crystal  space group  case  theory  result
trigonal N3Sc2Ti  P-3m1  spin-orbit: if heavy  r2SCAN  phonon-limited resistivity at 300 K along the best direction in r2SCAN, with any correction for spin-orbit coupling 18.60 μΩ cm; ratio of the highest to the lowest resistivity by direction in r2SCAN, with any correction for spin-orbit coupling 2.17; phonon-limited resistivity at 77 K by Ziman's formula in r2SCAN, with any correction for spin-orbit coupling 1.27 μΩ cm; rise of the phonon-limited resistivity with temperature at 300 K in r2SCAN, with any correction for spin-orbit coupling 0.477 % per K; Drude lifetime of the electrons at 300 K in r2SCAN, with any correction for spin-orbit coupling 11.2 fs; plasma energy in r2SCAN, with any correction for spin-orbit coupling 4.39 eV
monoclinic CaLaN4  C2  -  r2SCAN  phonon-limited resistivity at 300 K along the best direction in r2SCAN, with any correction for spin-orbit coupling 16.66 μΩ cm